DFT results

Calculations on the reaction Ta-O-H* + GaMe3 → Ta-O-GaMe2* + CH4 (next cycle's ligand exchange; following O-H* + TaCl5 → O-TaCl4* + HCl and then O-TaCl4* + H2O → O-TaCl3(OH)* + HCl and then O-TaCl3(OH)* + H2O → O-TaCl2(OH)2* + HCl and then O-TaCl2(OH)2* + H2O → O-TaCl(OH)3* + HCl and then O-TaCl(OH)3* + H2O → O-Ta(OH)4* + HCl; the grafted Ta is bonded to one O and one OH of the surface) on α-cristobalite SiO2(101) at a hydroxyl coverage of 4.9 nm⁻² (one OH per silanol Si) (1.63 nm² supercell) with r²SCAN+rVV10 (remark: other bonds change too; charges from the smooth valence density) yield a transition-state Bader charge of the reacting oxygen atom of -1.29 e, a transition-state Bader charge of the reacting hydrogen atom of 0.50 e, a transition-state Bader charge of the reacting gallium atom of 1.41 e and a transition-state Bader charge of the reacting carbon atom of -0.41 e.